{"formula": "beta-Si3N4", "sg": "P63/m", "case": "Si on N's site next to interstitial O, charge 0, spin 1/2, on the N site with 3 Si at a mean 1.74 Å, about C1 symmetry, nucleus: N with 3 Si at 1.69 to 1.75 Å, 2.9 Å from the atom with the most spin", "xc": "hybrid DFT (HSE06)", "remark": "this charge is never the stable one", "isotropic part of the nitrogen-14 hyperfine tensor [MHz]": 9.79, "axial part b of the ¹⁴N hyperfine interaction (A∥ = a_iso + 2b) [MHz]": 2.11, "quadrupolar coupling constant CQ for nitrogen-14 [MHz]": -1.79, "nuclear quadrupole coupling asymmetry η": 0.53, "site spin magnetisation (Voronoi-cell integration) [electrons]": 0.047, "PAW-sphere s spin population of the atom [electrons]": 0.004}
{"formula": "wurtzite GaN", "case": "Fe_{Ga} center, charge -1, spin 2, about Cs symmetry, nucleus: N with 3 Ga at 1.90 to 1.91 Å and 1 Fe at 2.06 Å, 2.06 Å from the atom with the most spin", "xc": "DD-PBE0 on HSE06 geometries", "isotropic part of the nitrogen-14 hyperfine tensor [MHz]": 2.98, "axial part b of the ¹⁴N hyperfine interaction (A∥ = a_iso + 2b) [MHz]": 0.57, "quadrupolar coupling constant CQ for nitrogen-14 [MHz]": -1.29, "site spin magnetisation (Voronoi-cell integration) [electrons]": 0.061}
{"formula": "N2 O1 Si2", "sg": "Cmc21, no. 36", "case": "H_{i}–Al_{Si} complex, charge +1, spin 1/2, about C1 symmetry, nucleus: N with 2 Si at 1.77 Å and 1 Al at 1.88 Å, with the most spin", "xc": "r²SCAN on HSE06 geometries", "remark": "in a test radical the isotropic part was over 25% off the all-electron value", "isotropic part of the nitrogen-14 hyperfine tensor [MHz]": 34.4, "axial part b of the ¹⁴N hyperfine interaction (A∥ = a_iso + 2b) [MHz]": 28.5}
{"formula": "w-AlN", "case": "Al_{i} center, charge 0, spin 1/2, about Cs symmetry, nucleus: N with 4 Al at 1.87 to 1.89 Å, 1.89 Å from the atom with the most spin", "xc": "DD-PBE0 on HSE06 geometries", "isotropic part of the nitrogen-14 hyperfine tensor [MHz]": 25.2, "axial part b of the ¹⁴N hyperfine interaction (A∥ = a_iso + 2b) [MHz]": 1.93, "quadrupolar coupling constant CQ for nitrogen-14 [MHz]": 0.46, "site spin magnetisation (Voronoi-cell integration) [electrons]": 0.050}